r2SCAN+rVV10 gives a C atom (in CH3In; bonded to 3 H and In) of the adsorbed product of the step O-H* + O-InMe2* → (O)2InMe* + CH4 (earlier: InMe3 binds at O-H and loses Me as CH4) on amorphous SiO2 with 4.1 OH per nm² (coverage 0.69 per nm²) (remark: one small patch, and a learned potential made the glass; the surface is metastable, as it has a lower form; the product may have lower forms) a length of the C–H bond of 1.09 Å, a length of the C–In bond of 2.11 Å and a Δz above the uppermost heavy atom of the adsorbate-free surface of 2.2 Å.